clean Cu(111) surface, P atom (bonded to 3 O and C) of intact adsorbed BuPO3H2, adsorbed at an areal density of 0.67/nm² by PBEsol ΔSCF on r2SCAN+rVV10 geometries (remark: its lab check passed, but had no case like this) => P 2p3/2 core-level binding energy (CLBE, Fermi-level reference, aligned to one measured peak) 133.53 eV
pristine CoSi₂(111) terminated by a complete Si–Co–Si triple layer, P atom (bonded to 3 Si and Co of the surface) of reacted PCl3 (split into P (on Co and Si), 2 × Cl (on Si) and Cl (on Co and Si)), adsorbed at an areal density of 0.91/nm² by r2SCAN ΔSCF on r2SCAN+rVV10 geometries (remark: its lab check passed, but had no case like this; other products may be lower) => P 2p3/2 core-level binding energy (CLBE, Fermi-level reference, aligned to one measured peak) 129.24 eV